1. tetragonal ordered Sc0.25Ga0.5Al0.25N (P-42m): SevenNet-l3i5 (machine-learned potential) shear modulus (Hill average) 70.11 GPa, Young's modulus (Hill average) 183.0 GPa, elastic constant C11 214.5 GPa, elastic constant C12 128.6 GPa, elastic constant C13 128.3 GPa, elastic constant C33 210.5 GPa